Computed values

compound  space group  theory  result  experimental value
Cs₁₆Li₁₆Co₇O₂₈(BO₃)F  P1, No. 1  r2SCAN+U  bulk modulus B 38 GPa  -
Pt3Ge  Imma  r2SCAN  magnetization M 0.00 μ_B/atom  -
ordered In₀.₂₅Ga₀.₇₅Sb  Pmn2₁, No. 31  HSE06  calculated min. direct gap 0.66 eV; calculated band gap including spin-orbit coupling 0.41 eV  In0.25Ga0.75Sb (alloy, F-43m): band gap 0.5 eV (polycrystal, 300 K, electrical and optical)
Cd₂Nb₂O₇  I4̄2d, No. 122  r2SCAN  formation energy from the elements -2.35 eV atom⁻¹  -